{"compound": "Zn_5 on clean β-Si3N4(0001)", "system": "unreacted on the surface", "method": "DFT-PBEsol", "remark": "the same calculation in r2SCAN+rVV10 missed its lab check; the surface is metastable, as it has a lower form", "energy change on going from the flat-lying to the heaped or upright form [eV]": 0.50}
{"compound": "Pd_6/RuO2(110) (clean surface)", "system": "unreacted on the surface", "method": "RPBE", "remark": "the same calculation in r2SCAN+rVV10 missed its lab check; the slab's magnetism may be an artefact", "energy change on going from the flat-lying to the heaped or upright form [eV]": -0.29}
{"compound": "Al_5/TaC(100) (clean surface)", "system": "unreacted on the surface", "method": "RPBE", "remark": "the same calculation in r2SCAN+rVV10 missed its lab check; a larger cell may hold a lower, longer shape", "energy change on going from the flat-lying to the heaped or upright form [eV]": -0.13}
{"compound": "a 6-atom Sb cluster on monolayer MoTe2", "system": "unreacted with the surface", "method": "r2SCAN+rVV10", "remark": "this method missed its lab check; the flat form isn't level", "energy change on going from the flat-lying to the heaped or upright form [eV]": -1.83}
{"compound": "2-atom Sb cluster on the hydroxylated m-HfO2 (-111) surface, with terminal and bridging OH coverages of 2.3 and 2.3 nm⁻²", "system": "unreacted on the surface", "method": "DFT-PBEsol", "remark": "the same calculation in r2SCAN+rVV10 missed its lab check", "energy change on going from the flat-lying to the heaped or upright form [eV]": 0.46}
{"compound": "adsorbed rhenium cluster of 3 atoms on the clean W-terminated WC(0001) surface", "system": "unreacted on the surface", "method": "RPBE", "remark": "the same calculation in r2SCAN+rVV10 missed its lab check", "energy change on going from the flat-lying to the heaped or upright form [eV]": 2.66}
{"compound": "3-atom Pd cluster on TiN(111) terminated by a complete O layer at the positions of the next N layer", "system": "unreacted on the surface", "method": "RPBE", "remark": "the same calculation in r2SCAN+rVV10 missed its lab check; an idealized termination", "energy change on going from the flat-lying to the heaped or upright form [eV]": -0.17}
{"compound": "Rh_6 on clean hexagonal La2O3(0001)", "system": "unreacted on the surface", "method": "DFT-PBEsol", "remark": "the same calculation in r2SCAN+rVV10 missed its lab check", "energy change on going from the flat-lying to the heaped or upright form [eV]": -1.35}